Calculated properties

C2 Ge1 Si3 (I-4m2); PET-OMAD-S (machine-learned potential); bulk elastic modulus: 151 GPa
A15 Ti3Ir (Pm-3n); PBEsol (remark: doubtful: it includes the strain energy of another functional's geometry); formation energy per atom: -0.58 eV/atom
Ge4 Si5 Sn3 (P3m1); GFN1-xTB (tight binding); Hill-averaged shear modulus G_H: 28.37 GPa; Young's modulus (Voigt–Reuss–Hill average): 74.14 GPa; stiffness matrix element C11: 103.7 GPa; stiffness matrix element C12: 41.43 GPa; stiffness matrix element C13: 38.87 GPa; stiffness matrix element C33: 131.5 GPa
Mg2GeSiN4 (P21); LDA; calculated energy band gap: 3.65 eV
indium gallium antimonide (In3Ga2Sb5) (R3m), biaxial ε_∥ = +0.75%, (0001) plane; MACE-MPA-0 (machine-learned potential); average volume per atom: 33.9 A^3/atom
intermetallic SrTl (Pm-3m); PBE; formation energy per atom: -0.43 eV/atom
Se3 Te2 Zn5 (Imm2), -1% axial strain in the [001] direction; PBE+D3(BJ); calculated lowest direct band-gap energy E_dir: 0.853 eV
Ba1 O6 Sr1 Ti1 Zr1 (F-43m), biaxial ε_∥ = +2%, (001) plane; r2SCAN; calculated density: 5.527 g/cm3; average distance from each atom to its closest neighbor: 2.176 Å; distance from oxygen to the closest atom in its first coordination shell: 1.945 Å; maximum distance from O to its first-shell neighbors: 2.128 Å; strain component in the direction normal to (001): -1.099 %